Calculated properties

Mg5NiAg4 intermetallic (#123) by r²SCAN -> real part of the relative permittivity at 633 nm -11, imaginary dielectric function ε_2(633 nm) 16
Li4Ba3P4 (Immm) by r²SCAN -> mean Bader basin volume V_Bader of Li 4.0 Å^3, mean Bader basin volume V_Bader of Ba 27.0 Å^3, mean Bader basin volume V_Bader of P 38.0 Å^3
Sc2MgZn3 intermetallic (#164) by r²SCAN -> mean Bader basin volume V_Bader of Sc 12.2 Å^3, mean Bader basin volume V_Bader of Mg 6.4 Å^3, mean Bader basin volume V_Bader of Zn 25.5 Å^3
ScSrAsH2 (#63) by r²SCAN -> ε_2 at 0.5 eV excluding the intraband (Drude) term 4.8, ε_2 at 0.75 eV excluding the intraband (Drude) term 5.0, ε_2 at 1 eV excluding the intraband (Drude) term 3.9, ε_2 at 1.25 eV excluding the intraband (Drude) term 3.2, ε_2 at 1.5 eV excluding the intraband (Drude) term 2.8, ε_2 at 2 eV excluding the intraband (Drude) term 4.3
C28H26Si2 (#2) by r2SCAN+rVV10 -> single-crystal elastic constant C11 18.2 GPa, single-crystal elastic constant C12 8.7 GPa, single-crystal elastic constant C13 11.1 GPa, single-crystal elastic constant C22 12.8 GPa, single-crystal elastic constant C23 3.8 GPa, single-crystal elastic constant C33 17.0 GPa
ScMg2Sn2 (Cmcm) by r²SCAN -> plasma frequency 4.25 eV, root mean square (RMS) electron velocity on the Fermi surface 7.00 ×10⁵ m/s, product of electrical resistivity ρ and carrier mean free path λ 20.3 ×10⁻¹⁶ Ω m², lowest plasma frequency ω_p 3.53 eV, ħω_p (max) 4.75 eV, figure of merit ρλ along the optimal transport axis 17.3 ×10⁻¹⁶ Ω m²
BaCa(HPO4)2 (P21/c) by r²SCAN -> per-atom electron population of the occupied O(2p) states 5.1, barycentre of the filled part of the O 2p band referenced to the valence band edge E_v -2.60 eV
one-dimensional long-period superstructure Cu3Pd (#123) by r²SCAN -> compression modulus 169 GPa